crystal, space group, functional, remark, E_form [eV per atom]
tetragonal Mn3PtN, "P-4m2, no. 115", HSE06, -, -0.6
orthorhombic Hf2ZrTa3Cr6, "Cmmm, no. 65", r²SCAN+rVV10, -, 0.1
orthorhombic TiMoSi2, "Pmn21, no. 31", HSE06, doubtful: it includes the strain energy of another functional's geometry, -0.6
orthorhombic Ba2Cu, "Amm2, no. 38", PBEsol, -, 0.1
monoclinic HfW2MoSi4, "Pm, no. 6", r2SCAN, -, -0.3
hexagonal LiSr2CuSb2, "P-6m2, no. 187", r2SCAN, -, -1.0
trigonal TiSi2Se6, "P-31m, no. 162", LAK, -, -0.3
SrMnF6, R-3m, PBEsol, -, -3.0
cubic V4SiSe8, "F-43m, no. 216", PET-OMat-S (machine-learned potential), -, -0.7
monoclinic Na2YBiTe3Se, "Pm, no. 6", PET-MAD-S 1.6 (machine-learned potential), -, -1.2
BaMgTe2, R3m, PET-MAD-S 1.6 (machine-learned potential), -, -1.5
rhombohedral MoV2S6, "R-3, no. 148", HSE06, doubtful: it includes the strain energy of another functional's geometry, -0.8